ωB97M-V//ωB97X-D3(BJ) predicts that the product complex of the gas-phase ligand exchange Rh(hfac)(CO)2 + Zn(C2H5)2 → Rh(C2H5)(CO)2 + Zn(C2H5)(hfac) (singlet; hfac: hexafluoroacetylacetonate) (remark: not checked against measurements) has a relative enthalpy at 298 K (vs. separated reactants) of -76.0 kJ mol⁻¹.
r2SCAN-D4//ωB97X-D3(BJ) gives the product complex for the gas-phase ligand-exchange reaction PtH2F4 + BH3 → PtH3F3 + BH2F (singlet spin state) (remark: not checked against measurements; strong spin-orbit coupling is left out) a relative enthalpy at 298 K (vs. separated reactants) of -255.8 kJ mol⁻¹.